Simulation summary

- amorphous SiO2, one CO2 molecule, at one cell's bottleneck, in a ring of 8 Si and 8 O atoms, centred 2.31 Å from the nearest atom of the undisturbed glass, closest contact C to O 2.62 Å, at the transition state: r²SCAN+rVV10 (remark: a learned potential made the glass) guest harm. vib. freq. (highest, glass fixed) 2420 1/cm, harmonic vibrational frequency of the guest's 2nd highest mode with the glass atoms frozen 1360 1/cm, 3rd highest harmonic frequency from the guest-only partial Hessian 640 1/cm, 4th largest harmonic wavenumber of the guest species with the host immobilized 620 1/cm, 5th largest harmonic wavenumber of the guest species with the host immobilized 260 1/cm, 6th largest harmonic wavenumber of the guest species with the host immobilized 230 1/cm